Computed values

Calculations on an extra iron atom in CH₂-bridged organosilicate glass (SiCOH) with a CH₂ bridge fraction of 0.25 (charge +2 e, most stable site in each amorphous cell, cell-averaged) with r2SCAN (remark: the glass is a bond-switching model) yield a Bader charge of Fe of 1.46 e and a net spin moment of 4 μB. With r2SCAN, we obtain for interstitial Fe (Feᵢ) diffusion in tetragonal TiTaN₂ [I4₁/amd] (alloy with ordered site occupancies) a Bader charge of Fe (at the transition state) of 0.03 e, a magnetic moment of Fe (at the transition state) of 0 μB, a relaxation volume (at the transition state) of 16.9 Å³, a shortest Fe-N distance (at the transition state) of 1.83 Å, a shortest Fe-Ti distance (at the transition state) of 1.85 Å and a shortest Fe-Ta distance (at the transition state) of 2.29 Å. Calculations on an extra Fe atom in organosilicate glass (SiCOH) with two methyl groups to three Si (charge 0, mean over cells' lowest sites) with r2SCAN (remark: the glass is a bond-switching model) yield a Bader charge of Fe of 1.03 e and a net spin moment of 4 μB.